First-principles data

NbW3 in Immm, at 6 GPa
functional: PBEsol
electronic density of states near the Fermi level (within about 0.2 eV): 0.387 states/eV per atom
mean carrier speed at the Fermi energy: 7.986 10⁵ m/s